compound, system, method, remark, lower limit of log10 of the uptake rate on TiN(100) over that on Si3N4 at 350 °C, upper-bound log10 uptake-rate ratio TiN(100)/Si3N4 at 350 °C
adsorbate-free TiN(100) versus a-Si3N4 with coverages of 4.3 NH2 nm⁻² and 4.3 NH nm⁻², "initial uptake of RuO4 after the inhibitor trichloro(propyl)silane (100 Pa; a full layer wherever it stays), P_prec = 10 Pa", transition-state theory on optB88-vdW//r2SCAN+rVV10 (no better than guessing on published processes), "r2SCAN+rVV10 missed its lab check on sticking probabilities; first steps on ideal surfaces, not a film's selectivity; one patch of a glass that a learned potential made; the limits are for a further step that takes 1 s or no time; the slab has a lower form; this approach missed its lab check on selectivity; uptake on Si3N4 may be too low; uptake on TiN(100) may be too high", 8.6, 10.3